{"compound": "InGaZnO4 with an amorphous structure", "system": "In atom (neighbours O at 2.04, 2.09, 2.12 and 2.23 Å; nearest metal Ga at 2.95 Å; 2.37 Å from the defect) at an O vacancy (charge +1; the missing O was bonded to 1 In, 1 Ga and 1 Zn; nearest metals Ga at 1.7 Å, Zn at 2.1 Å, In at 2.4 Å, Zn at 3.0 Å and Ga at 3.5 Å)", "method": "LAK on r²SCAN geometries", "remark": "a learned potential made the glass; this form is never the stable one in HSE06", "local s spin magnetization inside the PAW sphere [electrons]": 0.004, "atomic p spin population (PAW sphere) [electrons]": 0.005, "local d spin magnetization in the PAW sphere [electrons]": 0.007}